Calculated properties

Crystal & Symmetry & Method & Mean electron mass [electron masses] \\
\hline
C$_{28}$H$_{36}$O$_{2}$S$_{4}$Si$_{2}$ & #2 & r²SCAN+rVV10 & 0.92 \\